Computed values

NaBiTiO4 (Pbcm), (100) surface by HSE06, as a correction to r²SCAN+rVV10 -> HSE06-calculated ionization energy (IE) 5.45 eV, EA (HSE06) 1.90 eV
Zn2Sn3Ta2O13 (P-1, triclinic) by r2SCAN -> K_0 186 GPa
Cu2ZnSnO4 (P2/c, monoclinic), H_i defect by the study of a defect (r²SCAN, against HSE06's band edges) -> defect formation energy at mid-gap under the most favorable growth conditions 1.25 eV
Rb2HgH4 (Pnma, orthorhombic) by r²SCANh -> magnetic moment per atom 0.0 μB per atom
Zr3TeO8 (P-1, triclinic) by r2SCAN -> mass per unit volume 5.90 g/cm3, signed distance to the hull of all other phases (positive above) 45 meV/atom, cohesive energy 6.54 eV/atom
MoAlB MAB phase by r²SCAN+rVV10 -> mass per unit volume 6.43 g/cm3, signed distance to the hull of all other phases (positive above) -44 meV/atom, cohesive energy 5.83 eV/atom, N(E_F) 0.22 per eV per atom [observed: density 6.373 g/cm³]
Ca3CdZnAs2S2 (R3m, rhombohedral) by HSE06 -> calculated E_g (direct) 1.77 eV
Cu31Zn6Ga14(11-20) (R3m, rhombohedral) by RPBE (remark: relaxed again to a volume 8% larger than its try's) -> ΔE_H (RPBE) -0.16 eV